DFT results

(1 1 0) CsCl-type MgY surface, 8.1 Å thick film by DFT (LDA) -> work function 3.83 eV
tetragonal Be3Ni (I4/mmm), neutral Ni vacancy defect (VNi), 36-atom host supercell, Be-rich regime by DFT-PBEsol -> formation energy 1.41 eV